Simulation summary

a free-standing (001) film of 6 cation layers cut from monoclinic (P21/c) HfO2, at +3% biaxial strain, bare by r²SCAN+rVV10 (remark: not checked against measurements; the k-mesh can miss a band edge) → IP (average of both sides) 7.19 eV, E_vac − E_CBM averaged over both faces 2.85 eV, theoretical band-gap energy (counting any surface states) 4.34 eV
(11-20) slab in vacuum with 10 cation layers cleaved from bulk wurtzite ZnO (space group P6_3mc), pristine surfaces, ε_biaxial = -2% by one-shot HSE06 on r²SCAN+rVV10 orbitals and geometries (remark: not checked against measurements; the k-mesh can miss a band edge) → IP (average of both sides) 7.26 eV, E_vac − E_CBM averaged over both faces 4.46 eV, theoretical band-gap energy (counting any surface states) 2.80 eV
free-standing (112) slab of tetragonal (P42/nmc) Hf0.5Zr0.5O2 with 8 cation layers, indexed on a 3.6 × 3.6 × 5.2 Å cell, Hf and Zr in alternate planes, in-plane lattice relaxed, with areas as cut, bare by r²SCAN+rVV10 (remark: not checked against measurements; the film left that phase as it relaxed, and what it became depends on the search; the k-mesh can miss a band edge) → IP (average of both sides) 5.95 eV, E_vac − E_CBM averaged over both faces 1.87 eV, theoretical band-gap energy (counting any surface states) 4.08 eV
substrate-free brookite-type TiO2 film ((001) orientation, 2 cation layers), indices in the a, b, c = 9.2, 5.4, 5.1 Å setting, adsorbate-free by HSE06 on r²SCAN+rVV10 geometries (remark: not checked against measurements; the film left that phase as it relaxed, and what it became depends on the search; the k-mesh can miss a band edge) → IP (average of both sides) 9.48 eV, E_vac − E_CBM averaged over both faces 3.99 eV, theoretical band-gap energy (counting any surface states) 5.49 eV
freestanding (001)-oriented monoclinic HfO2 (P21/c) thin film with a thickness of 6 cation layers, 2×1 cell, bare, doped with 1 Si for Hf per 53 Å² cell, dopants in the second cation layer by r²SCAN+rVV10 (remark: not checked against measurements; the k-mesh can miss a band edge) → ionization energy of the surface near the dopants 7.18 eV, ionisation energy of the far face 7.41 eV, surface electron affinity on the side of the slab closer to the dopants 2.99 eV, surface electron affinity on the side of the slab furthest from the dopant atoms 3.22 eV, theoretical band-gap energy (counting any surface states) 4.20 eV
free-standing (111) slab of cubic (Fm-3m) ZrO2 with 5 cation layers, at -3% biaxial strain, bare, held to its symmetry by one-shot HSE06 on r²SCAN+rVV10 orbitals and geometries (remark: not checked against measurements; keeps its phase only while its symmetry is held; the k-mesh can miss a band edge) → IP (average of both sides) 8.23 eV, E_vac − E_CBM averaged over both faces 2.88 eV, theoretical band-gap energy (counting any surface states) 5.35 eV
free-standing (10-10) film of 3 cation layers cut from hexagonal (P-3m1) La2O3, indices in the a, b, c = 3.9, 3.9, 6.1 Å setting, adsorbate-free by one-shot HSE06 on r²SCAN+rVV10 orbitals and geometries (remark: not checked against measurements; the k-mesh can miss a band edge) → IP (average of both sides) 5.70 eV, E_vac − E_CBM averaged over both faces 1.50 eV, theoretical band-gap energy (counting any surface states) 4.19 eV